Computed values

compound; space group; theory; static dielectric constant κ
monoclinic CuAl5Se8; #5; DFT-r2SCAN; 8.4